DFT results

Task: estimate the DFT-PBEsol result for Hg$_{3}$Cd$_{3}$SeTe$_{5}$ in P3m1.
Answer: formation energy -0.3 eV/atom

Task: estimate the r2SCAN+rVV10 result for YNi$_{4}$In in F-43m.
Answer: formation energy -0.4 eV/atom